DFT results

## otherwise hydrogen-covered silicon (001)-(2×1) surface, reaction AsH2* + H* → AsH* + H2(g) (elimination from an adsorbed fragment; the group's H leaves with the other site's H, and its As atom bonds to that site) at the two atoms of one dimer (Si-AsH2 and Si-H), 2.36 nm² cell
transition-state theory on r2SCAN+rVV10 results
remark: not checked against measurements; a structure isn't fully relaxed
common logarithm of the reaction rate constant over the barrier (s⁻¹) at T = 400 °C: -3.8
common logarithm of the reaction rate constant over the barrier (s⁻¹) at T = 600 °C: 0.5
common logarithm of the reaction rate constant over the barrier (s⁻¹) at T = 800 °C: 3.2
common logarithm of the reaction rate constant over the barrier (s⁻¹) at T = 1000 °C: 5.1

## otherwise clean Si(001)-2×1 with one Ge atom occupying the closest equivalent top site that is not bonded to the site, reaction H* + H* → H2(g) (recombinative desorption) at neighbouring atoms of two dimers in one row (Si-H and Si-H), 2.36 nm² cell
transition-state theory on HSE06-D3(BJ)//r2SCAN+rVV10 results
remark: r2SCAN+rVV10 missed its lab check on barriers; a bare dimer is flat rather than buckled in some state
common logarithm of the reaction rate constant over the barrier (s⁻¹) at T = 400 °C: -2.3
common logarithm of the reaction rate constant over the barrier (s⁻¹) at T = 600 °C: 1.5
common logarithm of the reaction rate constant over the barrier (s⁻¹) at T = 800 °C: 3.8
common logarithm of the reaction rate constant over the barrier (s⁻¹) at T = 1000 °C: 5.5

## hydroxylated (101) surface of α-cristobalite SiO$_{2}$, 4.9 OH nm⁻², all single silanols, reaction Ga-O-H* + HfCl4 → Ga-O-HfCl3* + HCl (next cycle's ligand exchange; following O-H* + GaMe3 → O-GaMe2* + CH4 and then O-GaMe2* + H2O → O-GaMe(OH)* + CH4 and then O-GaMe(OH)* + H2O → O-Ga(OH)2* + CH4; the grafted Ga is bonded to one O and one OH of the surface), 1.63 nm² cell
transition-state theory on r2SCAN+rVV10 results
remark: this method missed its lab check on barriers; the products lie above the transition state
log₁₀ of the first-order rate constant for reaction from the adsorbed state, in s⁻¹, at 100 °C: 0.3
log₁₀ of the first-order rate constant for reaction from the adsorbed state, in s⁻¹, at 200 °C: 3.0
log₁₀ of the first-order rate constant for reaction from the adsorbed state, in s⁻¹, at 300 °C: 4.8
log₁₀ of the first-order rate constant for reaction from the adsorbed state, in s⁻¹, at 400 °C: 6.1

## clean Si(001)-2×1, with one Sb atom just under the site, reaction PH3(g) → PH2* + H* (dissociative adsorption) at the two atoms of one dimer (bare Si and bare Si), 2.36 nm² cell
transition-state theory on RPBE//r2SCAN+rVV10 results
remark: r2SCAN+rVV10 missed its lab check on barriers
log₁₀ of the first-order rate constant for reaction from the adsorbed state, in s⁻¹, at 800 °C: 9.5
log₁₀ of the first-order rate constant for reaction from the adsorbed state, in s⁻¹, at 1000 °C: 10.0